Formula & Space group & Method & Result \\
\hline
ordered TiI1.5Cl1.5 & Amm2 & HSE06 & calculated least direct gap 2.24 eV; calculated band gap with spin-orbit coupling 2.20 eV \\
Li2(BH4)(NH2) & R-3 & r2SCAN shifted to the HSE06 gap & onset of direct absorption at 1 per μm 5.71 eV; calculated onset above band gap 0.06 eV; onset of direct absorption at 10 per μm 6.91 eV; direct absorption at 589 nm 0.00 per μm; efficiency of an ideal solar cell 0.5 μm thick by direct absorption 0.0 % \\
SrHgGeSe4 & Ama2 & r2SCAN+rVV10 & mean Bader basin volume (Sr) 20.0 Å³; mean Bader basin volume (Hg) 25.2 Å³; mean Bader basin volume (Ge) 15.0 Å³; mean Bader basin volume (Se) 33.2 Å³ \\
CaLa2Al2 & Cmmm & r2SCAN & quadrupole coupling size (La) 32.7 MHz; highest NQR line (La) 7.00 MHz; field gradient Vzz (Al) -0.17 ×10²¹ V/m²; field gradient's asymmetry (Al) 0.50; quadrupole coupling size (Al) 0.603 MHz; highest NQR line (Al) 0.173 MHz \\
HoBe13 & Fm-3c & r2SCAN & states at the Fermi level per eV per atom of its element (Ho 5d) 0.56 \\
CaZn2WN4 & Pmn21 & r2SCAN & electrons per atom (filled shells, Zn 3d) 10; band centre from the valence band top (filled shells, Zn 3d) -5.63 eV; electrons per atom (filled shells, W 5d) 3.6; band centre from the valence band top (filled shells, W 5d) -3.68 eV; electrons per atom (filled shells, N 2p) 4.5; band centre from the valence band top (filled shells, N 2p) -2.53 eV \\
C18H18Cl2F4N2Pd & P-1 & r2SCAN+rVV10 & bulk over shear modulus 3.27; longitudinal sound speed 3.16 km/s; transverse sound speed 1.47 km/s; mean sound speed 1.66 km/s; Debye temperature 227 K; minimum lattice thermal conductivity 0.72 W/(m K) \\
Tl3ICl2 & Immm & r2SCAN+rVV10 & volume 35.5 Å³ per atom \\